DFT results

Formula; Symmetry; Method; Magnetic moment [Bohr magnetons per atom]
GeO2 (germania); I41/amd; HSE06; 0.00